Within HSE, the (110) facet of tetragonal BaAu$_2$ (No. 141) (9.4 Å slab) (remark: doubtful: it includes the strain energy of another functional's geometry) is found to have a surface energy σ of 0.4 J m-2.